Computed values

We ran DFT (LDA) on RP-phase Ca4Ti3O10 ((001) film at +2% biaxial strain, space group Pc, the ideal Ruddlesden-Popper cell's axes a ≤ b, single domain at 0 K and fixed strain) (remark: the same calculation in r2SCAN+rVV10 missed its lab check; the Ruddlesden-Popper cell can't hold tilts that may lower it; the cell is polar, so this may be a frozen ferroelectric's response; r2SCAN+rVV10 missed a lab check of how strain shifts anatase's soft mode) and found that its polarization induced by 1 MV/cm (normal to the film, in the softer sense) is 2.47 μC/cm² and its energy density stored at 1 MV/cm (normal to the film, in the softer sense) is 1.24 J/cm³.